{"formula": "Al2O3 on In0.5Ga0.5As(110)", "case": "As atom (bonded to 1 H at 1.52 Å, 2 Ga at 2.48 to 2.56 Å and 1 In at 2.67 Å; 1.1 Å into the In0.5Ga0.5As from the interface) in a stack", "xc": "HSE06", "remark": "one small model of the interface; the alloy is an ordered stand-in", "intrinsic-atomic-orbital (IAO) charge of As (ground state) [e]": -0.12}